Ca3LaSn12 (P4/mmm), neutral N interstitial, 32-atom cell, from the pure elements / SOGGA (remark: doubtful: it includes the strain energy of another functional's geometry) / formation energy 0.70 eV
InAu (P21/m), neutral point defect V_In, 24-atom cell, Au-rich / HSE06 (remark: doubtful: it includes the strain energy of another functional's geometry) / formation energy 0.81 eV
SnRhAgS4 (Imma), neutral point defect S_Rh, 28-atom cell, from the pure elements / LDA (remark: doubtful: it includes the strain energy of another functional's geometry) / formation energy 3.06 eV
TiZr2Mg2 (I4/mmm), neutral point defect V_Mg, 65-atom cell, from the pure elements / HSE06 (remark: doubtful: it includes the strain energy of another functional's geometry) / formation energy 1.42 eV
ZnGeN2 (R3m), neutral N vacancy (next to 3 Ge and 1 Zn), 28-atom cell, from the pure elements / PBEsol / formation energy 2.58 eV
SiGe (P1), neutral point defect V_Si (site 4 of 7), 28-atom cell, Ge-rich / SevenNet-l3i5 (machine-learned potential) / formation energy 1.90 eV
GaZn2LiSe4 (I-42m), neutral point defect V_Se, 40-atom cell, from the pure elements / r2SCAN / formation energy 3.27 eV
Ga4AgIr3La2 (P-4m2), neutral point defect V_Ga (site 2 of 3), 30-atom cell, from the pure elements / HSE06 (remark: doubtful: it includes the strain energy of another functional's geometry) / formation energy 2.22 eV
AuSr8As5 (I-4), neutral point defect V_As (site 2 of 2), 28-atom cell, from the pure elements / MACE-MPA-0+D3(BJ) (machine-learned potential) / formation energy 2.77 eV
Y3Sc2 (R-3m), neutral Y vacancy (next to 3 Sc and 9 Y), 35-atom cell, Y-rich / PBEsol / formation energy 1.72 eV
CuNiY (Pmma), neutral point defect Y_Cu, 24-atom cell, from the pure elements / LDA (remark: doubtful: it includes the strain energy of another functional's geometry) / formation energy 0.85 eV
GeSi11 (Fmm2), neutral point defect V_Si (site 7 of 8), 36-atom cell, Ge-rich / r2SCAN / formation energy 3.71 eV
ZrHf2Ba3O9 (P-3m1), neutral point defect V_Ba (site 1 of 2), 45-atom cell, from the pure elements / PBEsol / formation energy 8.71 eV
Sc7P3 (P63mc), neutral point defect V_Sc (site 1 of 3), 40-atom cell, Sc-rich / PET-MAD-S 1.6 (machine-learned potential) / formation energy 2.54 eV
BiAcNa2Se4 (P2/m), neutral point defect V_Na (site 2 of 2), 32-atom cell, from the pure elements / PBEsol / formation energy 2.82 eV
Ga2Co3Mn (Cmmm), neutral point defect Ga_Mn, 24-atom cell, from the pure elements / PBEsol / formation energy -0.66 eV
YO (R-3m), neutral point defect V_Y (14-fold site), 28-atom cell, Y-rich / r²SCAN+D3(BJ)-ATM / formation energy 3.03 eV
MnAu5Zn2 (Pbam), neutral Au vacancy (site 1 of 3), 32-atom cell, from the pure elements / optPBE-vdW (remark: doubtful: it includes the strain energy of another functional's geometry) / formation energy 0.31 eV
AgAuMg2 (P4/mmm), neutral point defect Au_Ag, 32-atom cell, from the pure elements / PET-OMat-S (machine-learned potential) / formation energy -0.73 eV
TiNb2 (I4/mmm), neutral Nb-on-Ti antisite, 27-atom cell, Nb-rich / HSE06 (remark: doubtful: it includes the strain energy of another functional's geometry) / formation energy -0.05 eV
ZnPd6Co (P4/mmm), neutral point defect H_i, 32-atom cell, from the pure elements / PBEsol / formation energy -0.22 eV
Al3In3B2N8 (Cmm2), neutral point defect V_N (site 4 of 4), 32-atom cell, from the pure elements / r²SCAN+D3(BJ) (remark: doubtful: it includes the strain energy of another functional's geometry) / formation energy 1.83 eV
Zn2HgCdS4 (Pm), neutral point defect V_S (next to 1 Cd, 2 Hg and 1 Zn), 32-atom cell, from the pure elements / PBEsol / formation energy 1.12 eV
Sb3Se2 (R-3m), neutral point defect V_Sb (3-fold site), 35-atom cell, Sb-rich / optB88-vdW (remark: doubtful: it includes the strain energy of another functional's geometry) / formation energy 0.95 eV
HfSnS2Te2 (P3m1), neutral Sn vacancy (next to 6 S), 36-atom cell, from the pure elements / PET-MAD-S 1.6 (machine-learned potential) (remark: doubtful: it includes the strain energy of another functional's geometry) / formation energy 6.59 eV
Heusler AlCo2Nb, neutral point defect Al_Nb, 32-atom cell, from the pure elements / mBEEF (remark: doubtful: it includes the strain energy of another functional's geometry) / formation energy 0.13 eV
Ga2Al5Sb7 (I-4m2), neutral Sb vacancy (site 4 of 4), 28-atom cell, from the pure elements / HSE06 (remark: doubtful: it includes the strain energy of another functional's geometry) / formation energy 3.62 eV
Ta6Nb (R-3), neutral Nb vacancy, 35-atom cell, Ta-rich / MS1 (remark: doubtful: it includes the strain energy of another functional's geometry) / formation energy 3.31 eV
Mo3Ta3C4 (P4mm), neutral point defect V_Ta (site 2 of 3), 40-atom cell, from the pure elements / r2SCAN / formation energy 4.00 eV
Zr4FeCo (I422), neutral Zr vacancy, 24-atom cell, from the pure elements / HSE06 (remark: doubtful: it includes the strain energy of another functional's geometry) / formation energy 3.03 eV
In5AlAsSb5 (Cm), neutral Sb vacancy (site 3 of 5), 36-atom cell, from the pure elements / HSE06 (remark: doubtful: it includes the strain energy of another functional's geometry) / formation energy 3.36 eV
Al3Pd2Sc3Si (P31m), neutral point defect Pd_Sc, 54-atom cell, from the pure elements / PBEsol / formation energy 0.69 eV